Crystal & Space group & Case & Method & Remark & Result \\
\hline
H-terminated Ge(001)-(2×1) except at the reaction site & - & reaction Br* + H* → HBr(g) (recombinative desorption) at the two atoms of one dimer (Ge-Br and Ge-H), lateral cell area of 2.56 nm² & HSE06-D3(BJ)//r2SCAN+rVV10 with a ωB97M-V cluster correction & not checked against measurements & ΔE to the non-interacting products (reaction energy) 2.35 eV; reaction energy with products still adsorbed 1.93 eV; desorption energy of the gas-phase product 0.42 eV \\
W(CO)6 adsorbed on dried amorphous SiO2, with strained, exposed Si and 1.4 free OH per nm² & - & coverage 0.69 per nm², intact & r2SCAN+rVV10 & one small patch, and a learned potential made the glass; the surface is metastable, as it has a lower form & closest nonbonded contact between adsorbate O and surface Si 3.13 Å \\
gas-phase ion-pair formation e⁻ + SbH2(vinyl) → SbH2⁻ + C2H3⁺ + e⁻ & - & - & B2GP-PLYP-D3(BJ)//ωB97X-D3(BJ) & not checked against measurements & minimum energy thermochemically required for the reaction at 0 K 10.06 eV \\
gaseous IrMe2 & - & name: dimethyliridium & ωB97M-V without VV10//ωB97X-D3(BJ) & not checked against measurements & mean static electronic polarisability 11.2 Å3 \\
Br⁻ formation from gaseous RuClBr by electron-induced ion-pair dissociation, leaving RuCl⁺ & - & - & B2GP-PLYP-D3(BJ)//ωB97X-D3(BJ) & not checked against measurements & minimum energy thermochemically required for the reaction at 0 K 8.33 eV \\
H$_3$O⁺-mediated Si–O bond hydrolysis in Si(OH)$_3$–OSiH$_3$ (SiO$_2$ cluster model) in aqueous solution & - & with 2 extra explicit water molecules and 1 M etchant, via an associative route & PBE0-D3(BJ)/SMD//B3LYP-D4 & this method missed its lab check; probably too high, as the hydronium must stay beside the bond & effective activation Gibbs energy at 25 °C (maximum rise above the lowest preceding minimum, reactants included) 82.0 kJ mol⁻¹; common logarithm of the transition-state theory (TST) rate per bond per second in 1 molar etchant at 25 °C -1.6 \\
interstitial H in the SiO$_2$/Si(110) interface region & - & 0.0 Å into Si from interface 2, 1 O bond(s) at q = +1, 1 Si bond(s) at q = -1 & TASK & one site in one model; a metastable level in HSE06; a charge may be bound only by the small cell; the same calculation in HSE06 missed its lab check & 0/-1 CTL with respect to the VBM of Si 0.28 eV \\
cleavage of the Ga–P bond by aqueous OH⁻ in the Ga(OH)$_2$(H$_2$O)-PH$_2$ cluster model of GaP & - & 1 further explicit water, etchant at 1 mol/L, hydrolysis & r2SCAN-D4/SMD//B3LYP-D4 & this method missed its lab check; in ωB97M-V/SMD it lies below a neighboring minimum, so is no barrier from that side; includes the metal's uptake of water; the metal may hold too few waters; with so few waters the separated reactants lie too high, so the etchant seems too reactive & relative Gibbs energy of TS2 (hydrogen transfer, 25 °C, separated reactants as zero) -16.2 kJ mol⁻¹ \\
gaseous GeCl3(NSi2H6) & - & name: trichloro(disilylamino)germane & B2GP-PLYP-D3(BJ)//ωB97X-D3(BJ) & not checked against measurements & ionisation energy (vertical) 10.16 eV; adiabatic IP 9.49 eV; EA_vert 0.15 eV; electron affinity (adiabatic) 1.60 eV; VDE of the anion 3.48 eV \\
gaseous NiCl2(NH3) & - & name: amminedichloronickel & ωB97M-V//ωB97X-D3(BJ) & not checked against measurements; a ground state's spin is unsure; spin-contaminated & adiabatic IP 9.88 eV \\
amorphous mixed oxide of indium, gallium and zinc in the atomic proportions 3:1:2 & - & O atom (bonded to 3 In and 1 Zn; 3.92 Å from the defect) at an O vacancy holding two H (charge 0; as two H on metals; the missing O was bonded to 2 In, 1 Ga and 1 Zn; nearest metals In at 2.1 Å, In at 2.1 Å, Ga at 2.3 Å, Zn at 2.8 Å and Ga at 3.3 Å) & LAK on r2SCAN geometries & such values missed their lab check; a learned potential made the glass; includes a lasting rearrangement of the glass & oxygen-17 quadrupolar coupling C_Q 1.50 MHz \\
monoclinic HfO$_2$ & - & nearest-neighbor $\mathrm{Zr_{Hf}}$–$\mathrm{V_{O}}$ pair, O site, CN = 4 (Hf), d$_{avg}$ = 2.20 Å, M = 0 μB (q = 0), 1 μB (q = -1) & HSE06 & - & mass-weighted structural difference ΔQ = (Σ m$_i$ ΔR_i²)^½ between charge states 0 and -1 1.97 amu^½ Å; largest atom displacement on changing charge state, 0/-1 0.12 Å \\
O atom loss from gaseous CoOF to form CoF & - & - & B2GP-PLYP-D3(BJ)//ωB97X-D3(BJ) & not checked against measurements; a ground state's spin is unsure & D_0 4.78 eV \\
SiIOCH(CH$_2$N(CH$_3$)$_2$)(CH$_3$) adsorbed on the mixed Ni/Si-terminated NiSi(111) surface & - & - & optB88-vdW//rev-vdW-DF2 & the same calculation in rev-vdW-DF2 missed its lab check & formation energy (against CH4(g), NH3(g), H2O(g), SiH4(g), HI(g) and H2(g)) 1.19 eV \\
Mg$_2$Ni$_3$Si Laves phase & - & single-crystalline, (10-10) top surface, in-plane current with I ⟂ [-12-10], specularity parameter p = 0 at all surfaces & r2SCAN + a Boltzmann size-effect model & not checked against measurements; its bulk resistivity comes from a calculation that missed its lab check & electrical resistivity at T = 295 K for a square cross-section interconnect line with 5 nm width 21.8 μΩ-cm; electrical resistivity at T = 295 K for a square cross-section interconnect line with 10 nm width 14.1 μΩ-cm; electrical resistivity at T = 295 K for a square cross-section interconnect line with 20 nm width 10.3 μΩ-cm \\
isolated neutral Fe–Cu atom pair & - & μ < 0 if Cu is δ−, lowest-energy electronic solution found & scalar-relativistic r2SCAN & - & electric dipole moment μ(r = 2 Å) -0.58 D \\
formation of Mo(HCl)NCl* from Mo(NH)Cl$_2$* on the Mo/N-terminated (001) surface of β-Mo$_2$N & - & - & r2SCAN+rVV10//rev-vdW-DF2 & the same calculation in rev-vdW-DF2 missed its lab check; only an estimate, as no saddle converged & forward activation barrier from the adsorbed reactant 2.13 eV \\
In(acac)3 adsorbed on bare wurtzite ZnO(10-10) & - & coverage 0.54 per nm², intact & HSE06-D3//r2SCAN+rVV10 & not checked against measurements; partly dissociated, with a bond stretched by over 18% & adsorption energy (negative if bound) -4.06 eV \\
hydrogenated amorphous silicon nitride (SiN:H) with 20% H (modelled as Si44N62H26) & - & reaction Si-H + HBr → Si-Br + H2 of one molecule with one Si-H bond, at one 1.47 Å bond picked as typical, with the attacked Si bonded to 1 H and 3 N, and the leaving H to 1 Si & PBE0-D3(BJ) on r2SCAN+rVV10 geometries & not checked against measurements; the glass is a bond-switching model & reactant complex energy with respect to the isolated molecule and the empty glass 0.36 eV \\
low-density amorphous structure of InGaZnO$_4$ at 4.75 grams per cubic centimetre & - & O atom (bonded to 1 In, 1 Ga and 2 Zn; 2.67 Å from the defect) at an O vacancy (charge +2; the missing O was bonded to 2 In, 1 Ga and 1 Zn; nearest metals Ga at 2.1 Å, In at 2.2 Å, In at 2.7 Å, Zn at 2.9 Å and Ga at 3.1 Å) & r2SCAN & such values missed their lab check; a learned potential made the glass; includes a lasting rearrangement of the glass & oxygen-17 quadrupolar coupling C_Q 1.95 MHz; η$_Q$ 0.47 \\
the gas-phase ion-pair formation e⁻ + WSCl2 → WSCl⁺ + Cl⁻ + e⁻ & - & - & B2GP-PLYP-D3(BJ)//ωB97X-D3(BJ) & not checked against measurements; a ground state's spin is unsure; spin-contaminated & minimum energy thermochemically required for the reaction at 0 K 9.28 eV \\
the reaction Ti(N(CH3)2)2Cl2* + Al* → Ti(N(CH3)2)2Cl* + AlCl* on Al-terminated Al3Ti(110) & - & - & RPBE//rev-vdW-DF2 & a lower path, on which other bonds change too, may exist & reaction barrier referenced to the separately adsorbed reactants 1.00 eV \\
out-diffusion of oxygen at the (111) face of rhodium & - & oxygen at 1.8 atoms per nm², moving from its lowest energy minimum at depths of 2.15 to 4.3 Å to its lowest at depths up to 2.15 Å & BEEF-vdW on rescaled rev-vdW-DF2 geometries & - & overall ΔE‡ (no ZPE correction) 1.65 eV \\
adlayer of atomic Ru on Ru/Si-terminated CsCl-type RuSi(110) & - & lateral cell area: 0.97 nm² & optB88-vdW//rev-vdW-DF2 & not checked against measurements; lies above a mixture of thinner and denser layers in rev-vdW-DF2 & mean formation energy per adsorbate under Ru-rich conditions (μ_Ru of the bulk solid) at 4.1 nm⁻² 1.54 eV; mean formation energy per adsorbate under Ru-rich conditions (μ_Ru of the bulk solid) at 6.2 nm⁻² 1.32 eV \\
an extra Sb atom in amorphous Al2O3 & - & charge -1, Fermi level at mid-gap, mean over cells' lowest sites & r2SCAN+rVV10 on r2SCAN geometries & not checked against measurements; a learned potential made the glass & E$_{sol}$ vs. bulk Sb 3.82 eV; E$_{sol}$ vs. isolated Sb atom 1.03 eV \\
the reaction Ta(N(CH3)2)2* → Ta(N(CH3)2)* + N(CH3)2* on Al-terminated Al3Ta(110) & - & - & r2SCAN+rVV10//rev-vdW-DF2 & the same calculation in rev-vdW-DF2 missed its lab check & forward activation barrier from the adsorbed reactant 1.22 eV \\
OSG (SiCOH) with a Si-CH$_2$-Si to Si-O-Si ratio of 1:3 (Si$_{32}$C$_{16}$O$_{48}$H$_{32}$ cell) & - & one Ar atom, lowest-energy site in one cell, centered 2.75 Å from the nearest atom of the pristine glass, shortest contact Ar–H 2.85 Å & r2SCAN+rVV10 & not checked against measurements; the glass is a bond-switching model & E$_{sol}$ (vs. free gas, < 0 if bound) -0.24 eV; ZPE correction to E$_{sol}$ 0.01 eV \\
As$_2$Se$_3$ & C2/m & $\mathrm{B_{i}}$ defect & HSE06 & a charge may not be stable; a lower state may be missing; this method missed its lab check & maximum stable charge state, q$_{max}$ 3 e; lower limit of the stable charge states -3 e \\
alpha-Al2O3 & R-3c & C on Al's site, charge +1, C3 symmetry, local vibrational mode: the highest of 2, 2-fold degenerate & PBEsol at r2SCAN's lattice & its lab check passed, but had no case like this & wave number within the harmonic approximation 1390 cm⁻¹ \\
wurtzite GaN & - & (0001) film at +2% biaxial strain, single domain & PBEsol & not checked against measurements & d$_{33}$,f along the film normal 2.85 pm/V \\
the reaction ring-C6* → chain-C6* on Al-terminated RuAl(100) & - & chain-C6: a chain of bare carbon atoms, ring-C6: a ring of bare carbon atoms & harmonic transition-state theory on r2SCAN+rVV10//rev-vdW-DF2 & the same calculation in rev-vdW-DF2 missed its lab check on barriers & log10 of the forward rate constant in s⁻¹ at 200 °C 7.2; log10 of the forward rate constant in s⁻¹ at 300 °C 8.3; log10 of the forward rate constant in s⁻¹ at 400 °C 9.0; decadic logarithm of the backward rate coefficient in s⁻¹ at 300 °C -7.1 \\
AlN & - & $\mathrm{Fe_{i}}$ defect, charge state +1, 3 unpaired electrons, free-carrier scattering neglected, directionally averaged & PBEsol (partly with r2SCAN force constants) + T-matrix and Boltzmann transport & the same calculation in r2SCAN missed its lab check on dopants that give free carriers; the defect's scattering is probably a little low; leaves out scattering by the defect's spin or reorientation & defect concentration n$_d$ that lowers κ$_L$ by 10% at 300 K 4.4e+18 cm^-3; defect concentration n$_d$ that lowers κ$_L$ by 50% at 300 K 6.3e+19 cm^-3 \\